First-principles data

DFT (r2SCAN) run on Sb_Si substitutional impurity at the interface between TiC(111) and 4H-SiC(000-1), sheet concentration of 0.76×10¹⁴ atoms/cm² (remark: a nearly equal site gives another shift; an idealized interface; this method failed its lab check on Si and Ge) finished: segregation energy (from the interior of 4H-SiC) = -0.23 eV